Calculated properties

With ωB97M-V/SMD//B3LYP-D4, we obtain for aqueous-phase scission of the silicon–oxygen bond in SiH₂(GeH₃)-OH (a molecular model for SiGe) by HF (3 additional explicit water molecules, 1 M etchant, associative mechanism) (remark: this method missed its lab check; the change with temperature is unreliable) a maximum Gibbs energy rise from the reactants or any minimum to a later transition state at 80 °C of 68.0 kJ/mol and a log10 of the Eyring rate constant per bond (s⁻¹) at 80 °C and 1 M etchant of 2.8. With RPBE, we obtain for hexagonal Co (P6₃/mmc, #194) (shear plane (0001), shear direction [11̄00], constant isotropic confining pressure 8 GPa, all other stresses relaxed, stress and strain zeroed after pressurization) a Cauchy shear stress at 9.5% shear strain of 6.41 GPa and a Cauchy shear stress at 10.5% shear strain of 5.99 GPa. With r2SCAN on HSE06 geometries, we obtain for technetium substituting for zinc in zinc monoxide (charge +1, spin 2, about Cs symmetry, nucleus: O with 3 Zn at 1.99 to 2.01 Å and 1 Tc at 2.10 Å, 2.1 Å from the atom with the most spin) (remark: in a test radical the isotropic part was over 25% off the all-electron value) a ¹⁷O Fermi contact term of -1.34 MHz and a ¹⁷O anisotropic hfi parameter (A∥ − a)/2 of 1.36 MHz. Calculations on substitutional boron on an nickel site in a-Ni₆₀Nb₄₀ (arithmetic mean over sites) with PBEsol on r2SCAN geometries (remark: not checked against measurements; a learned potential made the glass; only 2 sites gave a value; sites were chosen for an easy hop of the host's atom) yield a migration barrier into a neighboring Ni vacancy of 0.50 eV.